Calculated properties

compound; space group; theory; bulk modulus [GPa]
rhombohedral ordered CdS0.5Te0.5; R3m, no. 160; DFT-PBE; 41